Formula & Space group & Theory & Result \\
\hline
BaPtAsO$_{6}$ & No. 149 & r2SCAN meta-GGA & states at the Fermi level per eV per atom of its element (Ba 5d) 0.014; states at the Fermi level per eV per atom of its element (Pt 5d) 0.45; states at the Fermi level per eV per atom of its element (As 4s) 0.002; states at the Fermi level per eV per atom of its element (As 4p) 0.011; states at the Fermi level per eV per atom of its element (O 2p) 0.13 \\
LaMgGa & No. 189 & r2SCAN meta-GGA & mean Bader basin volume (La) 26.0 Å³; mean Bader basin volume (Mg) 9.9 Å³; mean Bader basin volume (Ga) 40.9 Å³ \\